Computed values

formula & symmetry & case & functional & remark & energy relative to the Cm order [meV/atom] \\
\hline
Ag2HgSnS3Se & P1 & - & WC & doubtful: it includes the strain energy of another functional's geometry & -2.920 \\
ordered GaTeCl$_{0.5}$Br$_{0.5}$ & P$\bar{1}$, triclinic & P-1 order with 50% unlike pairs & GAM & doubtful: it includes the strain energy of another functional's geometry & -0.023 \\
ordered Al$_{0.25}$In$_{0.75}$Se & Cm, monoclinic & P1 order with 0% unlike pairs & r2SCAN0 & doubtful: it includes the strain energy of another functional's geometry & 6.557 \\
BaSrY$_2$O$_5$ & P$\bar{1}$, triclinic & P-1 order with 0% unlike pairs & DFT (PBEsol) & - & -3.776 \\
ordered SiS$_{1.5}$Se$_{0.5}$ & P$\bar{1}$, triclinic & P-1 order with 0% unlike pairs & r2SCAN+D4 & doubtful: it includes the strain energy of another functional's geometry & -1.751 \\
Ta$_3$WB$_4$ & P$\bar{1}$, triclinic & - & SOGGA & doubtful: it includes the strain energy of another functional's geometry & 1.949 \\
Cu2CdSnSeTe3 & Aem2 & - & DFT (PBEsol) & - & 1.640 \\
Hf$_2$NbVN$_4$ & P$\bar{1}$, triclinic & P-1 order with 80% unlike pairs & HSEsol & doubtful: it includes the strain energy of another functional's geometry & -7.875 \\